Computed values

- thermal ALD cycle Mo(CO)₆ / purge / N₂O / purge for Mo on Mo(110), doses: 10 Pa for 2 s then 100 Pa for 10 s, with 5 s purges: a mean-field microkinetic model on r2SCAN+rVV10//rev-vdW-DF2 (worse than guessing on published processes) (remark: this model missed its lab check; the model has no sink for the precursor's carbon, so any that stays limits growth; saturation is unsure, as dense layers rebuild the surface; unlimited, CVD-like growth from an endless supply of gas, with solid MoO2 favoured) net growth per cycle of molybdenum at a deposition temperature of 200 °C 10 atoms/nm²